Simulation summary

compound	space group	system	functional	result
hexagonal Zr4InGa	P-6m2, no. 187	-	MACE-MPA-0 (machine-learned potential)	Voigt–Reuss–Hill shear modulus 47.33 GPa; Young's modulus (Voigt–Reuss–Hill average) 123.0 GPa; elastic constant C11 159.0 GPa; elastic constant C12 88.47 GPa; elastic constant C13 54.75 GPa; elastic constant C33 205.5 GPa
ε-FeSi-type NiSi	-	neutral Si-site vacancy, Si-rich limit, 32-atom supercell	MACE-MPA-0 (machine-learned potential)	defect formation energy 0.03 eV